Simulation summary

Ga-Zn-O in the amorphous phase (Ga:Zn at. ratio 5:1), O atom (bonded to 2 Ga and 1 Zn at 1.84 to 1.92 Å), defect-free, quenched sample 7 by r2SCAN with semicore states (remark: such values missed their lab check; a learned potential made the glass) -> oxygen-17 quadrupolar coupling C_Q 6.51 MHz